r2SCAN+rVV10 run on Ge(110), with one H on each top Ge atom, etch step (*Ge)(*GeH)GeF2 + HCl(g) → (*GeH)GeClF2 + *GeH (HCl breaking the Ge-Ge back bond; once the site has reacted with 1 HF), 1.36 nm² cell (remark: this method missed its lab check on barriers) finished: activation barrier relative to the adsorbed reactants = 1.81 eV, ETS (relative to separated reactants) = 1.52 eV, reverse barrier height = 2.18 eV
ωB97M-V//r2SCAN+rVV10 run on CuCl(110) surface, ligand transfer Cl* + HI → I* + HCl, which hands I to a top Cu atom (originally bonded to 3 Cl), 1.60 nm² surface cell (remark: r2SCAN+rVV10 missed its lab check on barriers; a lower path may exist; the whole slab distorted, so it may not be the real surface) finished: activation barrier relative to the adsorbed state = 0.45 eV, ETS relative to the separated reactants = 0.10 eV, reverse reaction barrier with the products still adsorbed = 0.03 eV
rev-vdW-DF2//r2SCAN+rVV10 run on H-covered InN(0001)-2×2 with N adatoms, reaction AlCl3(g) + H* → AlCl2* + HCl(g) (exchange with a surface group; the molecule's Cl atom bonds to the surface group's H atom, and the rest of the molecule stays on the surface) at a surface N adatom, 1.30 nm² cell (remark: not checked against measurements; a lower path may exist; the saddle may be that of another motion) finished: activation barrier relative to the adsorbed state = 2.88 eV, TS energy vs. separated reactants = 0.03 eV, reverse activation barrier measured from the adsorbed final state = 0.13 eV, energetic span δE, max(Ej − Ei) with state j after state i, desorption included = 3.12 eV
RPBE//r2SCAN+rVV10 run on hydroxylated low-cristobalite SiO₂(101) with 4.9 non-geminal silanols per nm², etch step (*NH)3SiF + HF(g) + NH3(g) → (*NH)2SiF2 + *NH2 + NH3(g) (HF breaking the Si-N back bond, with NH3 as the proton's relay; NH in place of three of the site's O neighbours), 1.63 nm² surface cell (remark: r2SCAN+rVV10 missed its lab check on barriers; a higher saddle may lie on the way; the saddle covers only a later part of the step; the saddle covers only part of the step) finished: activation barrier relative to the adsorbed state = 1.08 eV, ETS relative to the separated reactants = 0.17 eV, reverse reaction barrier with the products still adsorbed = 0.41 eV, highest overall barrier between any state and a later state, with the desorption step counted = 1.08 eV
PBE0-D3(BJ) on r2SCAN+rVV10 geometries run on La₂Si₂O₇ in the amorphous state, reaction La-O + NH3 → La-NH2 + H-O of one molecule with one La-O bond, one typical reaction site, bond length 2.43 Å, first shell of the attacked La: 8 O, of the leaving O: 1 Si and 2 La at 108° and 157° to the bond (remark: barely checked against measurements; a learned potential made the glass; other bonds change too; probably about 0.2 eV too low, to judge by coupled cluster on molecules; the search is unsure in glasses with a metal; a higher saddle may lie on the way) finished: reaction barrier measured from the molecule's most stable state beside the bond = 0.44 eV
r2SCAN+rVV10 run on amorphous Si₃N₄ with surface concentrations [F] = 4.3 nm⁻² and [NH] = 4.3 nm⁻², etch step F2(g) → F (on a further H) + F (on a further N), with the surface's N-H parted, which frees HF (the first reaction of F2 near the Si-N back bond of (*N)3SiF), near the site: one N that starts bonded to Si at 1.74, Si at 1.77 and Si at 1.79 Å, 1.16 nm² cell (remark: this method missed its lab check on barriers; another bond may react more easily; its edge-sharing tetrahedra may be unusually reactive; no saddle was found; one patch of a glass that a learned potential made; one site of one small amorphous model; the barrier from the intact adsorbed state is unknown; the surface is metastable, as it has a lower form) finished: activation energy relative to the start of the reaction path = 0.00 eV
RPBE//r2SCAN+rVV10 run on otherwise H-covered Ge(001)-2×1, reaction SiH2Cl2(g) → SiH2Cl* + Cl* (dissociative adsorption; SiH2Cl goes to the Ge atom and Cl to the Ga atom) at the two atoms of one dimer (bare Ge and bare Ga), 2.56 nm² cell (remark: r2SCAN+rVV10 missed its lab check on barriers) finished: activation barrier relative to the adsorbed state = 0.33 eV, TS energy vs. separated reactants = 0.69 eV, activation energy of the reverse reaction = 1.27 eV, overall energy barrier (largest rise from any state to a later one) = 0.69 eV
r2SCAN+rVV10 run on bare GaAs(110) slab, etch step ClF3(g) → ClF (on 1 As) + 2 F (each on 1 Ga) (ClF3 breaking its Cl-F bond), 1.35 nm² surface cell (remark: not checked against measurements; no saddle was found) finished: activation energy relative to the start of the reaction path = 0.00 eV
RPBE//r2SCAN+rVV10 run on fluorine-passivated Si(100)-2×1 surface with one fluorine atom on each dimer atom, etch step (*Si)2(*SiF)SiF + NF3(g) → (*Si)(*SiF)SiF2 + *Si(NF2) (NF3 breaking the Si-Si back bond), 1.18 nm² surface cell (remark: r2SCAN+rVV10 missed its lab check on barriers; a lower path may exist; other bonds change too) finished: activation barrier relative to the adsorbed reactants = 0.51 eV, ETS (relative to separated reactants) = 0.77 eV, reverse barrier height = 1.43 eV, overall energy barrier (largest rise from any state to a later one) = 0.77 eV
RPBE//r2SCAN+rVV10 run on clean (101̄0) surface of AlN, reaction AlCl3(g) → AlCl2* + Cl* (dissociative adsorption; AlCl2 goes to the N atom and Cl to the Al atom) at two top atoms that face each other across a trough (bare Al and bare N), 1.23 nm² supercell (remark: r2SCAN+rVV10 missed its lab check on barriers) finished: energy barrier relative to the adsorbed reactants = 0.13 eV, energy of the transition state with respect to the infinitely separated reactants = -2.70 eV, activation barrier for the reverse reaction = 0.05 eV
HSE06-D3(BJ)//r2SCAN+rVV10 run on amorphous Si₂N₂O surface with 1.7 NH₂/nm², 3.4 OH/nm² and 3.4 NH/nm², etch step (*NH)2(*O)Si(OH) + HF(g) + H2O(g) → (*NH)2(*O)SiF + H2O(g) + H2O(g) (HF replacing OH, with H2O as the proton's relay), at the Si atom initially bonded to two O (1.62, 1.66 Å) and two N (1.70, 1.73 Å), 1.62 Å bond cleaved, 1.18 nm² surface cell (remark: r2SCAN+rVV10 missed its lab check on barriers; a higher saddle may lie on the way; its edge-sharing tetrahedra may be unusually reactive; one patch of a glass that a learned potential made; one site of one small amorphous model; the saddle may be that of another motion; the surface is metastable, as it has a lower form) finished: activation barrier relative to the adsorbed reactants = 1.36 eV, ETS (relative to separated reactants) = -0.18 eV, E(TS) − E(adsorbed products) = 0.77 eV, maximum energy increase from any state to any later state along the reaction path, counting desorption = 1.36 eV
HSE06-D3(BJ)//r2SCAN+rVV10 run on hydroxylated α-Al₂O₃(11̄02) (4.1 nm⁻² terminal OH, 4.1 nm⁻² bridging OH), etch step *Al + *OH + HF(g) + NH3(g) → *Al-F + H2O(g) + NH3(g) (HF turning OH into H2O, with NH3 as the proton's relay), 1.22 nm² surface cell (remark: not checked against measurements; a barrierless path may exist; a higher saddle may lie on the way; the saddle covers only a later part of the step) finished: activation energy relative to the start of the reaction path = 0.46 eV, ETS (relative to separated reactants) = -2.41 eV
r2SCAN+rVV10 run on otherwise clean InP(110) surface, reaction AsH3(g) + CH3* → AsH2* + CH4(g) (exchange with a surface group; the molecule's H atom bonds to the surface group's C atom, and the rest of the molecule stays on the surface) at a surface In atom, P-H at a neighbouring site, 1.47 nm² periodic surface cell (remark: not checked against measurements) finished: activation barrier relative to the adsorbed state = 0.86 eV, TS energy vs. separated reactants = 0.16 eV, reverse activation barrier measured from the adsorbed final state = 1.55 eV
HSE06-D3(BJ)//r2SCAN+rVV10 run on bare rutile GeO2(110), etch step CF3I(g) → CF3 (on 1 O) + I (on 1 Ge) (CF3I breaking its C-I bond), 1.07 nm² cell (remark: not checked against measurements; sensitive to the slab's thickness) finished: activation barrier relative to the adsorbed reactants = 1.92 eV, ETS (relative to separated reactants) = 1.16 eV, reverse barrier height = 3.08 eV, overall energy barrier (largest rise from any state to a later one) = 1.92 eV
rev-vdW-DF2//r2SCAN+rVV10 run on hydroxylated rutile SnO2(110), with 4.7 terminal OH and 4.7 bridging OH per nm², reaction OH* + HCOOH → O2CH* + H2O (surface group's replacement), 1.29 nm² cell (remark: not checked against measurements; sensitive to the slab's thickness) finished: activation barrier relative to the adsorbed state = 1.00 eV, TS energy vs. separated reactants = 0.36 eV, reverse activation barrier measured from the adsorbed final state = 1.00 eV
HSE06-D3(BJ)//r2SCAN+rVV10 with a CCSD(T) cluster correction run on Si0.5Ge0.5(100)-(2×1), with one Cl on each dimer atom, etch step H(g) → H (on its neighbour Si), with the surface's Si-Si parted (the first reaction of H• near the Si-Si back bond of (*GeCl)(*Si)2SiCl), near the site: one Si atom starts bonded to Si at 2.36, Si at 2.36, Si at 2.39, Ge at 2.41 Å, 1.22 nm² cell (remark: this method missed its lab check on barriers; another bond may react more easily; one random arrangement of the alloy; semilocal DFT tends to lower or remove radicals' barriers; the saddle may be that of another motion) finished: activation barrier relative to the adsorbed state = 0.05 eV, ETS relative to the separated reactants = 0.03 eV, activation energy of the reverse reaction = 0.93 eV, overall barrier (largest rise from any state to a later one) = 0.05 eV
RPBE//r2SCAN+rVV10 run on bare 4H-SiC(11-20), etch step CCl4(g) → CCl3 (on 1 Si) + Cl (on 1 Si), where the CCl3 is held only through its Cl, with no bond from its C to the surface (CCl4 breaking its C-Cl bond), 1.07 nm² cell (remark: not checked against measurements) finished: activation barrier relative to the adsorbed state = 0.02 eV, ETS relative to the separated reactants = 0.20 eV, overall barrier (largest rise from any state to a later one) = 0.20 eV
rev-vdW-DF2//r2SCAN+rVV10 run on hydroxylated β-Ga₂O₃ substrate, (010) face, OH site density 5.8 nm^-2 (terminal) and 5.8 nm^-2 (bridging), reaction O-H* + Ti(OiPr)4 → O-Ti(OiPr)3* + iPrOH (first ligand exchange), 1.37 nm² surface cell (remark: r2SCAN+rVV10 missed its lab check on barriers; crowded by its periodic images) finished: activation barrier relative to the adsorbed state = 0.12 eV, TS energy vs. separated reactants = -1.28 eV, reverse activation barrier measured from the adsorbed final state = 0.18 eV
ωB97M-V//r2SCAN+rVV10 run on otherwise clean GaSb(110) surface, reaction H2(g) + Cl* → H* + HCl(g) (exchange with a surface group; the molecule's H atom bonds to the surface group's Cl atom, and the rest of the molecule stays on the surface) at a surface Ga atom, Sb-H at a neighbouring site, 1.58 nm² periodic surface cell (remark: not checked against measurements) finished: activation barrier relative to the adsorbed state = 1.07 eV, TS energy vs. separated reactants = 0.93 eV, reverse activation barrier measured from the adsorbed final state = 0.30 eV, energetic span δE, max(Ej − Ei) with state j after state i, desorption included = 1.24 eV
RPBE//r2SCAN+rVV10 run on H-covered diamond(111), reaction NH2(g) + H* → NH3(g) (abstraction by a radical) at a surface C atom, 0.88 nm² cell (remark: r2SCAN+rVV10 missed its lab check on barriers) finished: activation barrier relative to the adsorbed state = 0.16 eV, TS energy vs. separated reactants = 0.17 eV, reverse activation barrier measured from the adsorbed final state = 0.68 eV, energetic span δE, max(Ej − Ei) with state j after state i, desorption included = 0.17 eV
r2SCAN+rVV10 run on amorphous Al3O3N, reaction Al-N + NH3 → Al-NH2 + H-N of one molecule with one Al-N bond, at one 1.88 Å bond picked for a low transition state and for a low product, with the attacked Al bonded to 4 O and 1 N, and the leaving N to 4 Al at angles of 89°, 109° and 110° to the bond (remark: barely checked against measurements; a learned potential made the glass; other bonds change too; probably about 0.2 eV too low, to judge by coupled cluster on molecules; the search is unsure in glasses with a metal; includes the molecule's move from another atom, where it may react more easily; the attacked bond doesn't fully break) finished: reaction barrier measured from the molecule's most stable state beside the bond = 0.85 eV
RPBE//r2SCAN+rVV10 run on fluorinated monoclinic ZrO₂(1̄11) surface at a F coverage of 18.0 nm⁻², ligand transfer F* + BCl3 → Cl* + BFCl2, which hands Cl to a top Zr atom (originally bonded to 5 F and 3 O; already with 1 Cl in place of as many F), 1.33 nm² surface cell (remark: r2SCAN+rVV10 missed its lab check on barriers; a lower path may exist; a surface atom is also pulled from its site; the starting surface has a lower form; the surface is metastable, as it has a lower form) finished: activation barrier relative to the adsorbed state = 0.42 eV, ETS relative to the separated reactants = 0.73 eV, reverse reaction barrier with the products still adsorbed = 0.92 eV, highest overall barrier between any state and a later state, with the desorption step counted = 0.73 eV
PBE0-D3(BJ) on r2SCAN+rVV10 geometries run on ZnSnO₃ in the amorphous state, reaction Zn-O + H2 → Zn-H + H-O of one molecule with one Zn-O bond, attack on Zn in one ZnO4 unit, breaking a representative 2.07 Å bond to O with 3 Zn and 1 Sn neighbors at 80°, 109° and 125° to that bond (remark: barely checked against measurements; a learned potential made the glass; other bonds change too; probably about 0.2 eV too low, to judge by coupled cluster on molecules; the search is unsure in glasses with a metal; reducing the cations instead may be far more favourable; includes the molecule's move from another atom, where it may react more easily; a higher saddle may lie on the way) finished: reaction barrier measured from the molecule's most stable state beside the bond = 1.24 eV
r2SCAN+rVV10 run on otherwise pristine InAs(001)-(2×4)β2, reaction H2(g) + CH3* → H* + CH4(g) (exchange with a surface group; the molecule's H atom bonds to the surface group's C atom, and the rest of the molecule stays on the surface) at a surface In atom at the trench's edge, As-H at a neighbouring site, 2.96 nm² periodic surface cell (remark: not checked against measurements) finished: activation barrier relative to the adsorbed state = 1.34 eV, TS energy vs. separated reactants = 1.25 eV, reverse activation barrier measured from the adsorbed final state = 1.45 eV, energetic span δE, max(Ej − Ei) with state j after state i, desorption included = 1.34 eV